| Formula | Space group | Case | Theory | Remark | Net spin on all the Cd atoms [electrons] | Net spin on all the O atoms [electrons] | Net spin on all the Sn atoms [electrons] |
|---|---|---|---|---|---|---|---|
| rutile tin dioxide | P4<sub>2</sub>/mnm | point defect Cd<sub>Sn</sub>, charge state +1, total spin 3/2, approximate point group C1 | PBEsol on HSE06 geometries | another electronic state than HSE06's | 0.21 | 2.83 | -0.04 |